At the HSE06 level, LiCu2MgAlTe4 (Pnma, no. 62) shows a calculated energy band gap of 1.93 eV.